According to r2SCAN meta-GGA, the (10-11) surface of SrAgP in P63/mmc (ending in half a plane of Sr over Ag, from the bulk band edges) has an IP of 2.3 eV.
At the r2SCAN meta-GGA level, a dilute solid solution of vanadium in metallic rhodium in Fm3̄m, No. 225 (remark: it replaces Rh) shows a solution energy E_sol (elemental solute reference) of -1.70 eV, a ΔH_soln (at solute saturation) of 0.05 eV and a relaxation volume ΔV_rel of -1.0 Å³ per solute atom.
At the r²SCAN+rVV10 with HSE06 band edges level, N on Te's site in Mg2TeSe in Cm (site 2a at 0.67 0 0.53, in the growth that favours it most) (remark: further charges may be stable) shows an energy of formation for net charge 0 with the electron chemical potential at the VBM of 2.43 eV and an energy of formation for net charge -1 with the electron chemical potential at the VBM of 3.02 eV.
At the r2SCAN meta-GGA level, a neutral missing Y atom (v_Y) in yttrium nickel borocarbide in I4/mmm, No. 139 (Y-rich chemical potentials) shows a defect formation energy without geometry optimisation of 4.80 eV and a change in total magnetic moment of 0.0 Bohr magnetons.